Simulation summary

Task: estimate the r2SCAN on r2SCAN+rVV10 geometries result for the adsorbed product of the step O-MoCl4* + N2H4 → O-MoCl3(NHNH2)* + HCl (earlier: MoCl5 binds at O-H and loses Cl as HCl) on (101)-oriented α-cristobalite SiO<sub>2</sub> with a single-silanol surface concentration of 4.9 × 10¹⁴ cm⁻² (at a coverage of 0.61/nm²) (remark: the product may have lower forms).
Answer: ΔVL on adsorption with respect to the adsorbate-free substrate 0.21 eV

Task: estimate the r2SCAN on r2SCAN+rVV10 geometries result for intact adsorbed InMe3 on β-Si<sub>3</sub>N<sub>4</sub>(0001) surface with 6.0 NH<sub>2</sub> and 6.0 NH groups per nm² (at a coverage of 0.67/nm²).
Answer: ΔVL on adsorption with respect to the adsorbate-free substrate 0.84 eV